First-principles data

chd adsorbed on Mo(110) precovered with 1.7 PhEt per nm², 1.75 nm² cell, PhEt: ethylbenzene, chd: 1,3-cyclohexadiene by r2SCAN+rVV10//rev-vdW-DF2 (remark: the same calculation in rev-vdW-DF2 missed its lab check on clean surfaces; the search may have missed a lower arrangement of the layer; the clean surface's cell may differ in width) => E_ads − E_ads(clean surface), positive if weaker 0.51 eV
HF adsorbed on Ru(0001) already carrying 11.8 F adatoms per square nanometre, surface cell area 1.02 nm² by rev-vdW-DF2 (remark: this method missed its lab check on clean surfaces; an adsorbed state may be short-lived; it binds differently on the clean surface) => E_ads − E_ads(clean surface), positive if weaker -0.44 eV